Calculated properties

DFT-r2SCAN predicts that a Si vacancy with added 4 H near the interface of pseudomorphic Si0.75Ge0.25 on Si(001) (in the silicon, 3.4 Å away from interface 1) (remark: one site in one model; a nearby site is lower; a lower state of another sort isn't counted; not checked against measurements) has a total energy gain from adding 4 free H atoms, charge state 0 throughout of 12.26 eV and an E<sub>b</sub>(4 H), free-atom reference, positive if bound, E<sub>F</sub> at E<sub>V</sub>(Si<sub>0.75</sub>Ge<sub>0.25</sub>) of 12.26 eV.

HISS predicts that an O interstitial defect near the Al<sub>2</sub>SiO<sub>5</sub>–GaN(0001) interface (0.0 Å into the amorphous Al2SiO5 from interface 2, the N face, (000-1), of GaN against Al2SiO5, bonded to 1 Al + 3 Ga at charge +2, bonded to 1 Ga + 2 Si at charge -2) (remark: one site in one model; its depth differs with its charge; the same calculation in HSE06 missed its lab check) has an effective correlation energy U (negative for negative-U behavior), charge state 0 of 2.79 eV.

binary-encounter-Bethe (BEB) theory on Hartree-Fock orbitals with an ωB97M-V threshold gives gaseous Si(GeH3)(NMe2)3 (name: tris(dimethylamino)(germyl)silane) (remark: not checked against measurements) a Maxwellian electron-impact ionization rate coefficient at T<sub>e</sub> = 2 eV of 9.2e-16 m³/s, a Maxwellian electron-impact ionization rate coefficient at T<sub>e</sub> = 3 eV of 6.5e-15 m³/s, a Maxwellian electron-impact ionization rate coefficient at T<sub>e</sub> = 5 eV of 4e-14 m³/s and a Maxwellian electron-impact ionization rate coefficient at T<sub>e</sub> = 10 eV of 2.1e-13 m³/s.

DD-r2SCAN gives Al-site Zn next to Al-site Y in α-aluminum(III) oxide (lowest-energy structure taken separately for each charge) (remark: not checked against measurements) a relaxation volume of the defect with charge 0 of 17.8 Å^3.

LAK on r2SCAN geometries gives MgZnO<sub>2</sub> (Pmc2₁) with Ge replacing 3.12% of the Zn atoms, a dopant density of 6.6×10²⁰ cm⁻³ (ordered alloy host, neutral periodic dopants, undoped r2SCAN lattice kept, Wyckoff site symmetry m, no SOC) (remark: not checked against measurements; another form is close in energy, and other methods may prefer it) a calculated mean position of the second-lowest impurity band in the band gap with respect to the valence band top of 1.66 eV, a calculated bottom of impurity band 2 in the band gap, counted from lowest, above the valence-band edge of 1.58 eV, a calculated upper edge of the second-lowest in-gap impurity band relative to the VBM of 1.68 eV, a band filling of the second-lowest impurity band inside the gap of 100 %, a Ge character of the second-lowest impurity band in the band gap of 25 % and a share on Ge's neighbours of the second-lowest impurity band in the gap of 52 %.

ωB97M-V/C-PCM//B3LYP-D4 gives aqueous Si-N bond scission in Si(NH2)3-NHSi(OH)3 (a cluster representing silicon nitride) by HF in the presence of H3O⁺ (extra explicit H2O: 3, etchant: 1 mol/L, preassociated, mechanism: associative) (remark: this method missed its lab check; the change with temperature is unreliable; probably overstates the barrier, as another protonated group would leave first; ωB97M-V's Si-N barriers are far below those from measured etch rates) a base-10 logarithm of the per-bond Eyring rate in s⁻¹ at 80 °C and a pre-associated etchant concentration of 1 mol L⁻¹ of 2.6.

r2SCAN+rVV10 with HSE06 band edges + a hydrogenic model with r2SCAN's band mass predicts that Al-site Cd in tetragonal ordered Ga<sub>0.5</sub>Al<sub>0.5</sub>Sb [#115] (alloy with ordered site occupancies) (remark: spin-orbit coupling matters here, and is left out; this method missed its lab check) has a transition level ε(0/-) measured from the VBM of 0.02 eV and a transition level ε(0/-) measured down from the CBM of 1.07 eV.

PBEsol ΔSCF on r2SCAN+rVV10 geometries gives an F atom (bonded to 2 Hf of the surface) of reacted WF6 (split into F5H2NW (with NH2 from the slab, on Hf and O) and F (on Hf)) on monoclinic HfO<sub>2</sub>(001) after amination, with bridge-bonded NH<sub>2</sub> at 3.8 nm⁻² and bridge-bonded OH at 3.8 nm⁻² (adsorbate coverage of 0.95 per nm²) (remark: not checked against measurements; the surface is metastable, as it has a lower form; other products may be lower) a F 1s binding energy shift relative to F bonded to W in gas-phase WF<sub>6</sub> of -4.10 eV.

HSE06-D3(BJ)//r2SCAN+rVV10 predicts that the etch step (*Si)3Si(OH) + OH(g) → Si-O-Si, with the radical bridging the two atoms whose bond has parted (OH• breaking the Si-Si back bond) on Si(111) covered by 1 ML H (one per top Si atom) (periodic surface cell, 1.15 nm² in area) (remark: not checked against measurements; its electronic state is in doubt) has a reaction energy with the separated reactants as the zero of energy of -1.84 eV.

r2SCAN+rVV10 gives a shorted FeCAP made of (001)-oriented Pca21 Hf<sub>0.5</sub>Zr<sub>0.5</sub>O<sub>2</sub> and (100)-oriented, oxygen-terminated RuO<sub>2</sub> electrodes (8 cation planes thick, ordered alloy, rutile RuO2 strained to fit the film, abrupt single-domain model, polarization counted from cubic fluorite, with 1/2 O added for each outermost cation at its top interface, polarized away from the top interface, planes counted from the interface that the polarization points away from) (remark: not checked against measurements; the film became distorted at an interface) a local cation–anion polar displacement normal to the interface at cation plane 1 of -0.01 angstrom, a local cation–anion polar displacement normal to the interface at cation plane 2 of 0.11 angstrom, a local cation–anion polar displacement normal to the interface at cation plane 3 of 0.17 angstrom, a local cation–anion polar displacement normal to the interface at cation plane 4 of 0.17 angstrom, a local cation–anion polar displacement normal to the interface at cation plane 5 of 0.18 angstrom and a local cation–anion polar displacement normal to the interface at cation plane 6 of 0.17 angstrom.

PBEsol on HSE06 geometries predicts that Hf-site Y next to Hf-site Ga in ordered Hf<sub>0.5</sub>Zr<sub>0.5</sub>O<sub>2</sub> [#7] (polar orthorhombic phase, Hf and Zr in alternate (001) planes, charge -1, spin 1/2, about C1 symmetry, nucleus: O with 1 Zr at 2.06 Å, 1 Hf at 2.10 Å and 1 Y at 2.15 Å, 2.92 Å from the atom with the most spin) (remark: a lower, rearranged state exists) has a Fermi contact hyperfine coupling a<sub>iso</sub> of ¹⁷O of -2.93 MHz, a ¹⁷O dipolar hyperfine coupling T (A∥ = a<sub>iso</sub> + 2T) of -5.69 MHz, a quadrupolar coupling constant χ of oxygen-17 of 1.44 MHz and a Voronoi atomic spin population ρ of 0.036 electrons.

DD-r2SCAN gives In-site Pd in bixbyite diindium trioxide [#206] (6-fold O-coordinated In site, mean distance 2.18 Å, total magnetic moment 0 μB for q = +1 and 1 μB for q = 0) (remark: such values missed their lab check) an E<sub>abs</sub> for electron photoemission to the conduction band from q = 0 (vertical) of 2.21 eV.

DFT-r2SCAN predicts that ruthenium on the tungsten sublattice at the γ<sub>us</sub> configuration for (112) slip by 1/2[11-1] in cubic wolfram [#229] has a net atomic charge of Ru from Bader analysis, site nearest the fault plane of -0.77 e, a nearest-neighbor distance of Ru on the site nearest the fault plane of 2.637 angstrom, a net atomic charge of Ru from Bader analysis, far from the fault of -0.75 e, a nearest-neighbor distance of Ru far from the fault of 2.753 angstrom and a relaxation volume Ω<sub>rel</sub> in the bulk-like region distant from the fault of -1.9 Å^3.

DFT-r2SCAN gives an O atom (bonded to 4 In; 3.17 Å from the defect) at an O vacancy holding one H (charge +1; as H on metal; the missing O was bonded to 3 In and 1 Zn; nearest metals In at 2.2 Å, In at 2.3 Å, Zn at 2.7 Å, In at 2.7 Å and Zn at 3.6 Å) in amorphous In-Ga-Zn oxide (In:Ga:Zn = 10:1:1) (remark: such values missed their lab check; a learned potential made the glass) a C_Q(¹⁷O) of 2.79 MHz and an EFG tensor asymmetry of 0.86.

r2SCAN on r2SCAN+rVV10 geometries gives one CO2 molecule in TiSi<sub>2</sub>O<sub>6</sub> (amorphous) (at one cell's bottleneck, in a ring of 7 Si and 7 O atoms, centred 1.74 Å from the nearest atom of the undisturbed glass, closest contact C to O 2.56 Å) (remark: not checked against measurements; a learned potential made the glass; for the intact gas, which may also react with the glass) a percolation barrier for permeation through the glass, measured from the free gas of 1.19 eV and a diffusion barrier (highest point on the lowest-barrier path through the glass, relative to the lowest-energy site) of 1.50 eV.

r2SCAN with a full core hole predicts that an O atom (neighbours Ga at 1.83 Å (which has 4 O), Ga at 1.88 Å (4 O), In at 2.45 Å (7 O), In at 2.62 Å (6 O)) in amorphous In-Ga oxide (In:Ga = 2:1) (defect-free, quenched sample 1, 1 eV broadening, energy scale calibrated to ZnO's measured peak) (remark: not checked against measurements; a learned potential made the glass) has a maximum cross-section σ<sub>max</sub> of the 1st of 3 O K-edge absorption peaks of 1.25 Mb, an O K-edge XAS peak cross-section (peak 2 of 3) of 0.95 Mb and a photoabsorption cross-section σ at the 3rd of 3 O K-edge peaks of 0.46 Mb.

rev-vdW-DF2 predicts that an ordered monolayer of the thiol C10H5F17S (R-SH → RS* + H*, R = 1H,1H,2H,2H-perfluorodecyl, H* on a surface anion) on bare MgO(100) (2.84 molecules per nm², 1 per cell) (remark: not checked against measurements; protons moved, so the layer isn't quite the equation's product) has an energy change per molecule on reaction of the gas with the uncoated surface (negative if energy is released) of -1.16 eV and an energy change per unit area on reaction of the gas with the uncoated surface (negative if energy is released) of -3.3 eV/nm².

DFT-HSE06 predicts that a Si atom (bonded to 1 O at 1.61 Å, 1 Cl at 2.06 Å and 2 Ge at 2.36 Å; bonded to the added Cl; 0.4 Å into the Si0.75Ge0.25 from the Si0.75Ge0.25/SiO2 interface at the channel's lower face) at a Si dangling bond (backed by two Ge and one O) with added Cl (charge 0; 0.5 Å into the amorphous SiO2 from the Si0.75Ge0.25/SiO2 interface at the channel's lower face) in a stack of HfO2/SiO2 on Si0.75Ge0.25(001) strained to Si (remark: one small model of the interface; the alloy is an ordered stand-in) has a q_Si (IAO, ground state) of 0.89 e.

harmonic transition-state theory on RPBE//rev-vdW-DF2 gives the formation of NH<sub>2</sub>NH* and H* from N<sub>2</sub>H<sub>4</sub>* on the Ru(10-15) slab with Cp preadsorbed at a surface density of 1.8 nm⁻² (slab area 1.69 × 10⁻¹⁴ cm² per cell) a log10(k<sub>f</sub>/s⁻¹) at 200 °C of 8.5, a log10(k<sub>f</sub>/s⁻¹) at 300 °C of 9.4, a log10(k<sub>f</sub>/s⁻¹) at 400 °C of 10.0 and a log10 of the backward rate constant in site⁻¹ s⁻¹ at 300 °C and unit coverages of 2.8.

rev-vdW-DF2 predicts that an interstitial F atom beneath the Rh(110) surface (1.6 F atoms/nm², lowest-energy site 2.15–4.3 Å below the surface) has a maximum relaxation distance of any host atom of 0.66 angstrom and a deformation energy E<sub>def</sub> of the host lattice of 2.91 eV.

DFT-HSE06 predicts that Si-site B next to Si-site Al in hafnon (hafnium(IV) silicate) (lowest-energy structure taken separately for each charge) (remark: not checked against measurements) has a lowest eigenvalue of the elastic dipole tensor in charge state 0 (positive for lattice expansion) of -2.4 eV, an intermediate eigenvalue of the elastic dipole tensor in charge state 0 (positive for lattice expansion) of 9.8 eV and a P<sub>1</sub> in the 0 charge state (elastic dipole principal values ordered P<sub>1</sub> ≥ P<sub>2</sub> ≥ P<sub>3</sub>, positive for dilatation of the crystal) of 10.2 eV.

r2SCAN+rVV10 predicts that an O vacancy near the interface of SiO<sub>2</sub> on relaxed Si<sub>0.25</sub>Ge<sub>0.75</sub>(001) (0.1 Å into the Si0.25Ge0.75 from interface 1, total charge 0, reaction: Si-Si + HF → Si-F + H-Si) (remark: one path at one site in one model; an end point may not be fully relaxed; the path dips below its end; not checked against measurements) has a barrier height for the reverse reaction of 1.72 eV.

DFT-r2SCAN gives Mo2C [Pbcn] (ζ-Fe2N-type structure, axes a < c < b, in tension along [010], other stresses relaxed) (remark: past the first instability in r2SCAN) an energy relative to the unstrained structure at 12.5% tensile strain of 177.5 meV atom⁻¹, an energy relative to the unstrained structure at 15% tensile strain of 239.2 meV atom⁻¹, an energy relative to the unstrained structure at 17.5% tensile strain of 302.5 meV atom⁻¹ and an energy relative to the unstrained structure at 20% tensile strain of 364.4 meV atom⁻¹.

r2SCAN+rVV10 predicts that a shorted FeCAP made of (001)-oriented Pca21 Hf<sub>0.5</sub>Zr<sub>0.5</sub>O<sub>2</sub> and (111)-oriented, hafnium-terminated HfN electrodes (8 cation planes thick, ordered alloy, rock-salt HfN strained to fit the film, abrupt single-domain model, polarization counted from cubic fluorite, polarized from bottom to top, with one O moved from the film's outermost layer into the electrode at the top interface, one per 79 Å², neutral cell, planes counted from the interface that the polarization points away from) (remark: not checked against measurements; the electrode is strained by up to 5.3%; the film became distorted at an interface) has a plane-resolved DOS at E = E<sub>F</sub> in cation plane no. 1 of 0.19 per eV per cation, a plane-resolved DOS at E = E<sub>F</sub> in cation plane no. 2 of 0.017 per eV per cation, a plane-resolved DOS at E = E<sub>F</sub> in cation plane no. 3 of 0.0013 per eV per cation, a plane-resolved DOS at E = E<sub>F</sub> in cation plane no. 4 of 0.00032 per eV per cation, a plane-resolved DOS at E = E<sub>F</sub> in cation plane no. 5 of 0.0013 per eV per cation and a plane-resolved DOS at E = E<sub>F</sub> in cation plane no. 6 of 0.015 per eV per cation.

r2SCAN on HSE06 geometries predicts that Ga-site In next to Ga-site Ca in β-gallium sesquioxide [#12] (charge 0, spin 1/2, on the Ga site with 6 O at a mean 2.00 Å and the Ga site with 6 O at a mean 2.00 Å, about C1 symmetry, nucleus: O with 2 Ga at 1.90 to 2.06 Å and 1 Ca at 2.32 Å, with the most spin) (remark: in a test radical the isotropic part was over 25% off the all-electron value) has a Fermi contact hyperfine coupling a<sub>iso</sub> of ¹⁷O of -91.0 MHz and a ¹⁷O dipolar hyperfine coupling T (A∥ = a<sub>iso</sub> + 2T) of -107 MHz.

DFT-r2SCAN gives O-deficient site (V_O) with added F close to the a-La<sub>2</sub>O<sub>3</sub>/a-HfO<sub>2</sub> interface (0.5 Å into the a-HfO<sub>2</sub> from interface 1) (remark: one site in one model; a lower structure may be missing; not checked against measurements) an E<sub>reaction</sub> (passivation, F<sub>2</sub> reservoir) at E<sub>F</sub> = E<sub>midgap</sub> of amorphous La<sub>2</sub>O<sub>3</sub>, negative for exothermic of -5.18 eV and a DFT reaction energy of HF passivation with 1/2 H<sub>2</sub> by-product, E<sub>F</sub> at mid-gap in amorphous La<sub>2</sub>O<sub>3</sub> (negative values exothermic) of -2.37 eV.

DFT-PBEsol gives a lone Bi ad-atom on Pd(111) a shortest interatomic distance to Pd at the top of the lowest hopping barrier of 2.55 angstrom, a Δz from the clean surface's topmost atom, at the saddle point of the hop with the lowest activation energy of 2.00 angstrom, a Bader charge at the saddle point for the most favorable hop of 0.61 e and a magnitude of the adatom's Hirshfeld magnetic moment (spin only) at the easiest hop's transition state of 0.00 Bohr magnetons.

DFT-r2SCAN gives a Si monovacancy in the vicinity of the Si<sub>0.75</sub>Ge<sub>0.25</sub>(110)/SiO<sub>2</sub> interface with Si<sub>0.75</sub>Ge<sub>0.25</sub> biaxially strained to the Si lattice parameter (Si<sub>0.75</sub>Ge<sub>0.25</sub> side of interface 1, d = 8.7 Å, NN = 3 Ge + 1 Si) (remark: one site in one model; one charge is only metastable; the same calculation in HSE06 missed its lab check) a Fermi level position above the Si<sub>0.75</sub>Ge<sub>0.25</sub> VBM where the stable charge state changes between -1 and -2 of 0.63 eV and a Fermi level position above the Si<sub>0.75</sub>Ge<sub>0.25</sub> VBM where the stable charge state changes between -2 and -3 of 0.96 eV.

LAK on r2SCAN geometries predicts that an O atom (bonded to 4 Zn; 3.35 Å from the defect) at interstitial H (charge -1; as a hydroxyl; nearest metals Zn at 2.5 Å, Zn at 2.6 Å, Zn at 2.7 Å, In at 2.9 Å and Zn at 3.2 Å) in amorphous In-Zn-O with In:Zn = 1:1 (remark: such values missed their lab check; a learned potential made the glass; it may ionize in a larger cell; metals trap two of the electrons, and in HSE06 such forms are almost never as stable as charge +1) has a C_Q(¹⁷O) of 2.74 MHz.

r2SCAN+rVV10 predicts that the reaction O-Zr(C5H5)(NMe2)2* + H2O → O-Zr(C5H5)(NMe2)(OH)* + HNMe2 (co-reactant's ligand exchange; following O-H* + ZrCp(NMe2)3 → O-Zr(C5H5)(NMe2)2* + HNMe2; the grafted Zr is bonded to one O of the surface; one surface proton has also moved) on OH-covered a-Ta<sub>2</sub>O<sub>5</sub> with 4.7 OH nm⁻² (slab model with a 1.27 nm² lateral cell) (remark: one patch of a glass that a learned potential made; the starting surface has a lower form) has a ZPE contribution to the barrier height from an intermediate of 0.01 eV, a change in the transition-state energy on including ZPE, versus separated reactants of 0.19 eV and a ZPE contribution to the adsorption energy of the precursor state before reaction of 0.12 eV.

LAK on r2SCAN geometries gives an O atom (bonded to 2 In, 1 Ga and 1 Zn; 3.68 Å from the defect) at an O vacancy holding two H (charge +2; as one H on metal and a hydroxyl; the missing O was bonded to 2 In and 2 Ga; nearest metals Ga at 1.7 Å, In at 2.3 Å, In at 2.4 Å, Ga at 2.6 Å and In at 3.5 Å) in amorphous In-Ga-Zn-O (In:Ga:Zn = 3:2:1) (remark: such values missed their lab check; a learned potential made the glass) a C_Q(¹⁷O) of -2.07 MHz.

r2SCAN on r2SCAN+rVV10 geometries gives a C atom (in C2H6N; bonded to 3 H and N; one of 2 alike) of the adsorbed product of the step Ti(NMe2)4 → Ti(NMe2)3* + NMe2* on clean (111) surface of iridium (adsorbate coverage of 0.98 per nm²) (remark: the product may have lower forms) a C Bader charge (ground state) of 0.33 e, an atoms-in-molecules (AIM) charge on C with the core vacancy present and its charge counted of -0.77 e, a core-hole-induced increase in the adsorbate's Bader electron count (overestimates CT) of 0.64 and a CLS_max − CLS_min for C 1s over like atoms (initial state) of 0.10 eV.